When a W adatom on Cu(111) is calculated with r²SCAN+rVV10 (remark: this method missed its lab check on metal adatoms), the adsorption energy relative to the free atom (negative = bound) is -3.137 eV.
We ran transition-state theory on r²SCAN+rVV10 on MoOCl4 adsorbed on α-cristobalite SiO2(101) with 4.9 Si-H per nm² (1.63 nm² cell) (remark: not checked against measurements) and found that its Arrhenius desorption activation energy of the intact molecule at 250 °C is 0.39 eV, its log10 of the desorption prefactor of the molecularly adsorbed species in s⁻¹ at 250 °C is 16.7, its log10(k_des/s⁻¹) for molecular desorption at 150 °C is 12.0 and its log10(k_des/s⁻¹) for molecular desorption at 250 °C is 12.9.
We ran harmonic transition-state theory on RPBE//rev-vdW-DF2 on CH₂C(O)O* → CHC(O)O* + H* on Mo(110) and found that its log10 k_fwd (s⁻¹) at 200 °C is 5.1, its log10 k_fwd (s⁻¹) at 300 °C is 6.7, its log10 k_fwd (s⁻¹) at 400 °C is 7.8 and its log₁₀(k_−1/s⁻¹), reverse step, per site with θ = 1 for each reacting adsorbate, T = 300 °C is 3.7.
When the band of the O-H stretch of weakly hydrogen-bonded OH bonded to two Hf (2 modes per cell) at the reacting site after the step O-H* + HfCl4 → O-HfCl3* + HCl on hydroxylated (001)-oriented monoclinic HfO₂ surface with 7.6 × 10¹⁴ bridging OH/cm² (1.1 nm² cell) is calculated with r²SCAN+rVV10 (remark: the product may have lower forms), the mean bond length ⟨r⟩ of the stretching bonds is 0.964 Å, the longitudinal interatomic force constant (Cartesian IFC) of the bond is 47.9 eV/Å² and the length of the H···Cl hydrogen bond is 2.54 Å.
We ran ωB97M-V//ωB97X-D3(BJ) on the gas-phase dissociation In(iPr-fmd)2⁻ (rearranged) → In(iPr-fmd) + iPr-fmd⁻ (iPr-fmd: N,N'-diisopropylformamidinato) (remark: not checked against measurements) and found that its energy change on dissociation at 0 K is 1.51 eV.
When Al-site Be (Be_{Al}) in w-AlN (charge -1) is calculated with DFT-PBEsol, the d(Be–N) to the closest N atom is 1.82 Å, the bond-stretching force constant k between Be and its nearest N neighbor is 1.6 eV/Å², the distance from Be to each of its 2nd to 4th closest N neighbours is 1.84 Å and the bond-stretching force constant between beryllium and each of its 2nd to 4th closest nitrogen atoms is 1.1 eV/Å².
We ran DFT-r2SCAN on an O atom (bonded to 2 Ga and 2 Zn; 3.20 Å from the defect) at an O vacancy (charge 0; the missing O was bonded to 2 In, 1 Ga and 1 Zn; nearest metals Zn at 1.5 Å, In at 1.9 Å, Ga at 2.1 Å, In at 3.0 Å and Ga at 3.6 Å) in amorphous InGaZnO₄ generated with a cooling rate of 3 K/ps (remark: not checked against measurements; a learned potential made the glass; includes a lasting rearrangement of the glass; with the core hole its sign may differ) and found that its O 1s binding energy shift in the initial-state approximation, relative to the O mean in the pristine film is 0.85 eV and its initial-state O 1s core-level binding energy shift relative to the same atom in the defect-free structure is 0.24 eV.
When an O atom (bonded to 2 Si at 1.63 to 1.65 Å with an angle of 132°; 3.3 Å from the defect's centre; 1.8 Å into the amorphous SiO2 from the interface) at an O vacancy (charge 0; 0.4 Å into the Si from the interface) in a stack of SiO₂/Si(001) interface at a compressive biaxial strain of 1.5% is calculated with r²SCAN ΔSCF on HSE06 geometries (remark: atoms' shifts narrowly missed their lab check; one small model of the interface), the ΔEB(O 1s) referenced to the average line position inside the a-SiO₂ layer without the defect is -0.76 eV.
We ran ωB97M-V//ωB97X-D3(BJ) on the gas-phase reaction HfI4 + SiH(OSiH3)3 → Hf(Si(OSiH3)3)I3 + HI (second reactant: a molecular model of a hydride; surface modeled: silica) (remark: another of the model's groups binds in the highest saddle, which may lie too low) and found that its Eckart tunnelling factor κ at 100 °C for the highest TS is 1, its Eckart tunnelling factor κ at 200 °C for the highest TS is 1, its Eckart tunnelling factor κ at 300 °C for the highest TS is 1 and its Eckart tunnelling factor κ at 400 °C for the highest TS is 1.
We ran rev-vdW-DF2//r²SCAN+rVV10 on the reaction Hf(OiPr)4 → Hf(OiPr)3* + OiPr* (Hf(OiPr)4 = tetraisopropoxohafnium) on bare (0001) face of ruthenium (1.57 nm² cell) (remark: not checked against measurements) and found that its reaction energy to the adsorbed products relative to the separated reactants (annealed surface) is -2.68 eV.
We ran r²SCAN+rVV10 on polar Pca2₁ Hf₀.₅Zr₀.₅O₂ containing Cr on 12.5% of cation sites together with compensating O-site vacancies on 3.12% of O sites (stress-free, one quasi-random Hf14Zr14Cr4O62 cell) and found that its mean static dielectric constant at fixed strain is 22.8, its clamped static relative permittivity along a (long axis) is 19.4, its clamped static relative permittivity along b is 23.2 and its static relative permittivity εr along the polar c-axis at constant strain is 25.6.
When InGaZnO4 (R3m) with Se on 2.78% of the O sites (1.4×10²¹ cm⁻³) (crystal with Ga and Zn in separate layers, periodic array of neutral dopants, site beside 1 Ga and 3 Zn, at the undoped r2SCAN lattice, site symmetry m, no spin-orbit coupling) is calculated with LAK on r²SCAN geometries (remark: not checked against measurements; another form is close in energy, and other methods may prefer it), the zone-folding-corrected conduction-band group velocity relative to the undoped band's, at the Fermi level that one electron per dopant would give is 1, the conduction-band spectral weight after unfolding, at the energy one electron per impurity atom would reach is 95 %, the relative Se weight in conduction-band states at the one-electron-per-dopant filling level is 1.7 % and the projected weight of the undoped conduction band on the atom to be replaced, at the level one electron per dopant would reach is 1.2 %.
We ran CCSD(T)//PBE0-D3(BJ) on the gas-phase reaction Rh(Me-amd)(CO)2 → Rh(CO)2 + Me-amd (Me-amd: N,N'-dimethylacetamidinato) (remark: not checked against measurements; the program warned about an electronic state) and found that its enthalpy of bond dissociation at 298 K is 414.1 kJ mol⁻¹.
We ran harmonic transition-state theory on rev-vdW-DF2 on H transfer from adsorbed CH₃CH₂OH to adsorbed acac, giving Hacac* + CH₃CH₂O*, on Rh(111) (Hacac: acetylacetone (enol), acac: acetylacetonate) (remark: this method missed its lab check on barriers) and found that its log₁₀(k_−1/s⁻¹), reverse step, per site with θ = 1 for each reacting adsorbate, T = 300 °C is 11.6.
When CCHCH2CH(O)CHC adsorbed on W(110) is calculated with rev-vdW-DF2, the shortest C–W bond length between adsorbate and surface is 2.01 Å, the shortest O–W bond length between adsorbate and surface is 2.07 Å, the length of the longest C-C bond within the adsorbed species is 1.53 Å and the intramolecular C–O bond length of the adsorbed species is 1.46 Å.
We ran ωB97M-V//ωB97X-D3(BJ) on anion dissociation (LuF₂⁻ → LuF + F⁻, gas phase) (remark: not checked against measurements) and found that its energy change on dissociation at 0 K is 3.77 eV.
We ran DFT-r2SCAN on interstitial Ru diffusion in hexagonal C1 Mo1 in P-6m2, hexagonal and found that its QTAIM charge of Ru in the ground-state configuration is -0.29 e, its local magnetic moment on Ru in the most stable configuration is 0.0 Bohr magnetons, its relaxation volume in the lowest-energy state is 18.3 Å3, its d_min(Ru-C) in the lowest-energy configuration is 2.17 Å and its d_min(Ru-Mo) in the lowest-energy configuration is 2.32 Å.
We ran transition-state theory on rev-vdW-DF2//r²SCAN+rVV10 on the reaction HfCp2Me2 → Hf(C5H5)2Me* + Me* (opening one of the surface's Si-Si bonds; HfCp2Me2 = bis(cyclopentadienyl)dimethylhafnium) on H-capped silicon (100)-(2×1) surface, one H on each atom of the dimers (1.18 nm² cell, gas at 10 Pa) (remark: this method missed its lab check on sticking probabilities; a lower path may exist; with estimated vibrations) and found that its log10 of the forward rate constant from the adsorbed state (s⁻¹) at 250 °C is -8.4.
We ran ωB97M-V//ωB97X-D3(BJ) on the gas-phase dissociation NHMe⁻ → NMe + H⁻ (parent molecule: methylaminyl radical) (remark: not checked against measurements) and found that its energy change on dissociation at 0 K is 3.20 eV.
We ran HSE06 ΔSCF on r²SCAN geometries on a Ga atom (neighbours O at 1.80, 1.84 and 1.85 Å; H at 1.62 Å; nearest metal Ga at 3.15 Å; 1.62 Å from the defect) at an O vacancy holding two H (charge 0; as two H on metals; the missing O was bonded to 2 In and 2 Ga; nearest metals Ga at 2.1 Å, In at 2.1 Å, Ga at 2.2 Å, In at 2.5 Å and Ga at 3.3 Å) in a-InGaO (In:Ga = 3:1) (remark: not checked against measurements; a learned potential made the glass) and found that its ΔEB(Ga 2p) with respect to the pristine-film Ga average is -0.26 eV.
When polar Pca2₁ Hf₀.₅Zr₀.₅O₂ containing Mn on 6.25% of cation sites together with compensating O-site vacancies on 3.12% of O sites (stress-free, one quasi-random Hf15Zr15Mn2O62 cell, uniform polarization reversal with the polar and spacer layers swapping roles) is calculated with r²SCAN+rVV10, the V/N_cation at the transition state is 33.63 Å3 and the computed Eg (at the transition state) is 2.4 eV.
We ran DD-PBE0 on r²SCAN+rVV10 geometries on rutile TiO₂ with 1 Ti replaced by Al and 1 by Ta in a supercell of 8 formula units (lowest arrangement found, (110) film clamped to the lattice of IrO2, space group Cm) (remark: not checked against measurements; for one orientation of the dopants) and found that its computed Eg is 3.4 eV.
We ran CCSD(T) with measured sublimation enthalpies on the reaction Ir(acac)(CO)2(g) + 3 HCOOH(g) → Ir(s) + 10 CO(g) + 13/2 H2(g) (acac: acetylacetonate) and found that its enthalpy change of the reaction at 298 K is 7.14 eV.
We ran LDA on r²SCAN+rVV10 geometries on a free-standing (-111) film of 6 cation layers cut from monoclinic (P21/c) HfO2 (bare, doped with 1 Y for Hf and 1 interstitial H per 44 Å² cell, dopants in the middle layers) (remark: not checked against measurements) and found that its solution energy (taking up bixbyite Y2O3 and H2O and giving off monoclinic HfO2) is -0.157 eV per Y and its doping-induced change in vacuum-level offset (absolute value) is 0.13 eV.